Calculated properties

Task: estimate the r²SCAN result for BiCd2VO6 (Cmc2_1, orthorhombic).
Answer: shear modulus μ 31.6 GPa and elastic modulus 86 GPa

Task: estimate the r²SCAN result for ScTi2ZnAl6 (Cmmm).
Answer: shear modulus μ 82 GPa and elastic modulus 196 GPa

Q: What does r2SCAN+rVV10 give for CaBe4SiAs2 (R-3m, rhombohedral)?
A: The shear modulus μ is 66.6 GPa and the elastic modulus is 158 GPa.

Task: estimate the r²SCAN result for NaY3Zr2C4 (R-3m, rhombohedral).
Answer: shear modulus μ 25 GPa and elastic modulus 67 GPa

Task: estimate the PBE result for CuScS2 (P3m1, trigonal).
Answer: shear modulus μ 38 GPa and elastic modulus 99 GPa

Task: estimate the r²SCAN result for LaBe2N2 (I4/mcm, tetragonal).
Answer: shear modulus μ 70.5 GPa and elastic modulus 180 GPa

Q: What does r²SCAN give for Au2InBi2 (P63mc) (no spin)?
A: The shear modulus μ is 14 GPa and the elastic modulus is 39 GPa.

Q: What does r2SCAN+rVV10 give for ThTiF8 (P4/nbm, tetragonal)?
A: The shear modulus μ is 39 GPa and the elastic modulus is 96 GPa.

Task: estimate the r²SCAN result for RhPd3PtZn5 (R3m, rhombohedral).
Answer: shear modulus μ 33 GPa and elastic modulus 92 GPa

Q: What does r2SCAN+rVV10 give for Tl2Pt3S4 (P2/m)?
A: The shear modulus μ is 20 GPa and the elastic modulus is 55 GPa.

Task: estimate the r2SCAN+rVV10 result for K3Au3Bi2 (I-43m, cubic).
Answer: shear modulus μ 9 GPa and elastic modulus 25 GPa

Q: What does r2SCAN+rVV10 give for Ca2Eu2Bi2O (I4/mmm)?
A: The shear modulus μ is 34 GPa and the elastic modulus is 82 GPa.